Calculated properties

When orthorhombic B$_{3}$AlNAs$_{2}$P (No. 38) is calculated with GGA-PBEsol, the polycrystalline shear wave velocity is 5.053 km s⁻¹ and the elastic Debye temperature θ$_{D}$ is 714.2 K.